Calculated properties

RPA+ on r2SCAN's orbitals gives Li interstitial migration in zinc-blende ZnS (q = +1) (remark: this method missed its lab check) a migration barrier (in all three dimensions) of 0.61 eV.
r2SCAN gives Ge migration by the interstitial mechanism in AlAs (space group F-43m) (zinc-blende, charge 0) a migration barrier (in all three dimensions) of 0.68 eV.
r2SCAN predicts that K interstitial migration in diamond-cubic Ge (q = +1) has a migration barrier (in all three dimensions) of 1.36 eV.
RPA+ on HSE06's orbitals gives Mo interstitial migration in wurtzite AlN (q = +2, unpaired electrons: 2) (remark: this method missed its lab check) a migration barrier (within the (0 0 1) plane) of 2.36 eV.
r2SCAN on a learned potential's paths gives O migration by the interstitial mechanism in BaLa2O4 (space group Pnma) (charge: -2, path: the easiest) a migration barrier of 1.00 eV.
RPA+ on r2SCAN's orbitals gives As interstitial migration in bixbyite Y<sub>2</sub>O<sub>3</sub> (q = -1) (remark: this method missed its lab check) a migration barrier (in all three dimensions) of 1.17 eV.
r2SCAN gives Ge interstitial migration in hexagonal BN (q = 0, unpaired electrons: 2) a migration barrier (within the (0 0 1) plane) of 0.05 eV.
r2SCAN predicts that Cu interstitial migration in 3C-SiC (q = +1) (remark: this method missed its lab check) has a migration barrier (in all three dimensions) of 1.72 eV.
HSE06 gives Au migration by the interstitial mechanism in SrTiO3 (space group I4/mcm) (tetragonal, charge +3) (remark: r2SCAN's barrier changed by -0.31 eV from the smaller supercell to the larger, so it may not be converged in the cell's size) a migration barrier (in all three dimensions) of 3.04 eV.
r2SCAN predicts that Hf-vacancy-assisted migration of Hf-site Mg in monoclinic HfO<sub>2</sub> (q = -6) (remark: The guest and the vacancy have formal charges of one sign, so they may repel, and be kept together only by the definition; this method missed its lab check) has a migration barrier (along [0 0 1]) of 2.11 eV.
HSE06 gives As interstitial migration in zinc-blende CdTe (q = +1) (remark: this method missed its lab check) a migration barrier (in all three dimensions) of 0.63 eV.
r2SCAN gives He interstitial migration in zinc-blende GaAs (q = 0) a migration barrier (in all three dimensions) of 0.69 eV.
r2SCAN on a learned potential's paths gives Al interstitial migration in Al<sub>16</sub>Rh<sub>7</sub>Sc<sub>6</sub> (space group Fm-3m) (path: the easiest) a migration barrier of 5.40 eV.
RPA+ on HSE06's orbitals gives Sn interstitial migration in diamond-cubic Si (q = 0) (remark: In r2SCAN a form with the displaced host atom further from the guest, or the host further rearranged, lies up to 0.1 eV below the lowest compact form) a migration barrier (in all three dimensions) of 0.53 eV.
HSE06 predicts that C interstitial migration in bulk 2H-MoS<sub>2</sub> (q = 0) (remark: this method missed its lab check) has a migration barrier (within the (0 0 1) plane) of 2.11 eV.
HSE06 gives Zn migration by the interstitial mechanism in In2O3 (bixbyite, charge +2) (remark: this method missed its lab check) a migration barrier (in all three dimensions) of 0.43 eV.